Calculated properties

According to r2SCAN+rVV10, SnH4 (C2/c) has a hole mass along an axis tilted 6° from [10−1] of 0.65 m_e, a hole mass along an axis tilted 6° from [101] of 3.6 m_e and an effective hole mass parallel to b of 5.5 m_e.
According to r2SCAN, Na2Sc2PaS6 (C2/m) has a m_h* (7° from a) of 15 m_e and an effective hole mass parallel to b of 29 m_e.
According to r2SCAN+rVV10, trigonal ordered ZnTe0.5Se0.5 (P3m1) has a valence-band hole effective mass within the ab plane of 0.50 m_e and a m_h* (∥ c) of 1.9 m_e.
According to r2SCAN, monoclinic La2GaAlO6 (C2/m) has an effective hole mass parallel to b of 1.3 m_e, a m* of holes at 2° from the normal to (100) of 1.8 m_e and a valence-band hole effective mass at an angle of 2° to c of 2.2 m_e.
At the r2SCAN+U level, orthorhombic CmVO3 (Pnma) shows a m_h* (∥ c) of 3.3 m_e, a m_h* along a of 3.7 m_e and an effective hole mass parallel to b of 4.9 m_e.
According to r2SCAN, monoclinic Li2Sc2USe6 (C2/m) has an effective hole mass parallel to b of 11 m_e, a m* of holes at 8° from the normal to (100) of 19 m_e and a valence-band hole effective mass at an angle of 8° to c of 41 m_e.
According to r2SCAN, monoclinic TlBi2PuO8 (C2/m) has an effective hole mass parallel to b of 0.80 m_e, an effective hole mass along a direction tilted 9° from the normal to the a–b plane of 1.2 m_e and a m_h* (9° from a) of 4.4 m_e.
At the r2SCAN level, rhombohedral Ba3(BO3)2 (R-3c) shows a valence-band hole effective mass within the ab plane of 15 m_e and a m_h* (∥ c) of 19 m_e.
At the r2SCAN+rVV10 level, triclinic C15H12BrFN2O4 (P1) shows a hole mass along an axis tilted 20° from [011] of 12 m_e and a m* of holes at 25° from the normal to (100) of 19 m_e.
According to r2SCAN, BaCu2S2 (P-3m1) has a valence-band hole effective mass within the ab plane of 0.65 m_e and a m_h* (∥ c) of 1.4 m_e.
At the r2SCAN level, Pa2AmO7 (R-3m) shows a valence-band hole effective mass within the ab plane of 2.2 m_e.
At the r2SCAN+rVV10 level, monoclinic K3Y2ScSe6 (C2/m) shows a m_h* along a of 0.49 m_e, an effective hole mass parallel to b of 0.50 m_e and an effective mass of holes along c* of 3.2 m_e.
According to r2SCAN+rVV10, tetragonal K4NpS5 (I4/m) has a valence-band hole effective mass within the ab plane of 9.5 m_e and a m_h* (∥ c) of 16 m_e.
According to r2SCAN, tetragonal KTl2NpF8 (I-4m2) has a valence-band hole effective mass within the ab plane of 3.9 m_e and a m_h* (∥ c) of 4.7 m_e.
According to r2SCAN, monoclinic Ag7TaS6 (Cm) has an effective hole mass along a direction tilted 11° from the normal to the a–b plane of 0.48 m_e, a m_h* (11° from a) of 2.3 m_e and an effective hole mass parallel to b of 2.8 m_e.
At the r2SCAN+U level, tetragonal Ba4Sn3MoO12 (I4/mmm) shows a valence-band hole effective mass within the ab plane of 12 m_e and a m_h* (∥ c) of 3.7 m_e.
According to r2SCAN+U, orthorhombic Sr2YNi2AlO7 (Ima2) has a m_h* (∥ c) of 0.57 m_e and an effective hole mass parallel to b of 1.2 m_e.
According to r2SCAN+rVV10, orthorhombic AlSbSe3 (Cmc21) has a m_h* along a of 0.41 m_e, a m_h* (∥ c) of 2.8 m_e and an effective hole mass parallel to b of 6.4 m_e.
At the r2SCAN+rVV10 level, triclinic C14H11BrN2O4 (P-1) shows a m_h* (3° from a) of 2.9 m_e and an effective mass of holes at 10° to the ac-plane normal of 27 m_e.
According to r2SCAN, CaIr4In2Ge4 (I-42m) has a valence-band hole effective mass within the ab plane of 0.43 m_e and a m_h* (∥ c) of 0.21 m_e.
At the r2SCAN+rVV10 level, trigonal FrRbNaSb (P-3m1) shows a valence-band hole effective mass within the ab plane of 3.1 m_e and a m_h* (∥ c) of 3.5 m_e.
According to r2SCAN, monoclinic AgMoO2(PO4) (P21/c) has a valence-band hole effective mass at an angle of 7° to c of 2.7 m_e, an effective hole mass parallel to b of 21 m_e and a m* of holes at 7° from the normal to (100) of 38 m_e.
According to r2SCAN+U+rVV10, monoclinic BaPb2MnCl8 (P2/m) has a hole mass along an axis tilted 11° from [101] of 0.98 m_e, a hole mass along an axis tilted 10° from [10−1] of 3.3 m_e and an effective hole mass parallel to b of 4.1 m_e.
According to r2SCAN, Li4Sc3SbS8 (R-3m) has a valence-band hole effective mass within the ab plane of 0.58 m_e and a m_h* (∥ c) of 1.4 m_e.
According to r2SCAN, scheelite-type RbTcO4 has a valence-band hole effective mass within the ab plane of 9.0 m_e and a m_h* (∥ c) of 16 m_e.
At the r2SCAN+rVV10 level, C14H10N4S2 (P21/c) shows a hole mass along an axis tilted 16° from [10−1] of 6.2 m_e, a m* of holes at 25° from the normal to (100) of 7.4 m_e and an effective hole mass parallel to b of 50 m_e.
According to r2SCAN+U, monoclinic Na2USnCl8 (P2/m) has a hole effective mass along [101] of 0.39 m_e and an effective hole mass parallel to b of 1.2 m_e.
According to r2SCAN+U+rVV10, orthorhombic CoMoSeO6 (P21212) has an effective hole mass parallel to b of 2.6 m_e, a m_h* along a of 3.1 m_e and a m_h* (∥ c) of 12 m_e.
At the r2SCAN+U+rVV10 level, rhombohedral Tl2CdMnBr6 (R-3) shows a valence-band hole effective mass within the ab plane of 0.88 m_e and a m_h* (∥ c) of 0.81 m_e.
According to r2SCAN+rVV10, Ag2WS4 (I-42m) has a valence-band hole effective mass within the ab plane of 0.78 m_e and a m_h* (∥ c) of 39 m_e.
According to r2SCAN, AgSeH (Ama2) has a m_h* along a of 0.16 m_e, a m_h* (∥ c) of 0.88 m_e and an effective hole mass parallel to b of 1.2 m_e.
At the r2SCAN level, trigonal InHfSbO6 (P-31c) shows a valence-band hole effective mass within the ab plane of 12 m_e and a m_h* (∥ c) of 2.1 m_e.